First-principles data

CsPbYBr6 (P312); r2SCAN+rVV10; ΔE_hull: 47 meV atom⁻¹; cohesive energy of the solid: 3.65 eV/atom; mass per unit volume: 4.05 g/cm³; E_form (SOC): -1.717 eV/atom
CoAsTe (Pbca, no. 61); r2SCAN; electron effective mass: 1.10 m₀
YbPdP (I41md); r2SCAN; average Yb Bader charge: 1.56 e; average Pd Bader charge: -0.66 e; average P Bader charge: -0.90 e
InCr(BF4)2 (C2/m, no. 12); r2SCAN+U; B 2p PDOS per atom integrated over occupied states: 0.8; normalized first moment of the occupied B 2p projected density of states about EF: -9.62 eV; F 2p PDOS per atom integrated over occupied states: 5.5; normalized first moment of the occupied F 2p projected density of states about EF: -7.35 eV
Eu3Ir4Ge4 (I-43m, no. 217), 151Eu Mössbauer resonance; r2SCAN; europium isomer shift referenced to EuF3: -8.4 mm/s; eQV_zz(Eu): -41.36 mm/s; electric field gradient (EFG) Vzz at europium nuclei: -32.9 ×10²¹ V/m²
KPbPaS4 (Imma, no. 74); r2SCAN+rVV10; electron DOS mass mde: 8.1 m₀; effective density of states in the conduction band at room temperature: 5.8e+20 cm^-3; energy distance from the lowest conduction band to the next: 0.04 eV; hole effective mass mh*: 1.2 m₀; m*_DOS,h: 3.2 m₀; effective density of states in the valence band at room temperature: 1.4e+20 cm^-3
aragonite-type SrCO3; r2SCAN; electron effective mass: 1.00 m₀
CoPt2Sn4 (R-3m, no. 166); r2SCAN; absolute local spin moment on Co including SOC: 1.54 Bohr magnetons